Calculated properties

Task: estimate the HSE result for Sr6Te5Se (space group C2/m).
Answer: mean interatomic distance between tellurium and its 6 nearest neighbouring atoms 3.334 angstrom

Task: estimate the HSE result for Pb6STe2Se3 (space group C2/m).
Answer: mean interatomic distance between tellurium and its 6 nearest neighbouring atoms 3.222 angstrom and mean interatomic distance between selenium and its 6 nearest neighbouring atoms 3.100 angstrom

Q: What does r²SCAN give for Cd6Sn2S4Te3Se (space group Fmm2)?
A: The mean interatomic distance between tellurium and its 6 nearest neighbouring atoms is 3.003 angstrom.

Q: What does r²SCAN give for PbSnTeS (space group Pmmm)?
A: The mean interatomic distance between tellurium and its 6 nearest neighbouring atoms is 3.103 angstrom.

Q: What does r²SCAN give for Sn2Cd6TeSSe6 (space group Amm2)?
A: The mean interatomic distance between tellurium and its 6 nearest neighbouring atoms is 3.002 angstrom.